Simulation summary

According to DFT-r2SCAN, an O atom (bonded to 1 In and 2 Ga; to 2 In and 2 Ga without the defect; 2.54 Å from the defect) at an O vacancy (charge +2; the missing O was bonded to 1 In and 3 Ga; nearest metals In at 2.0 Å, Ga at 2.3 Å, Ga at 2.5 Å, Ga at 2.6 Å and Ga at 2.9 Å) in amorphous In-Ga oxide (In:Ga = 1:1) (remark: not checked against measurements; a learned potential made the glass; without the cell's charged background, about 0.2 eV higher per unit of positive charge; with the core hole its sign may differ) has an initial-state ΔBE(O 1s) vs. the O mean in the defect-free film of 0.32 eV and an O 1s binding energy shift in the initial-state approximation, relative to the same atom without the defect of 0.23 eV.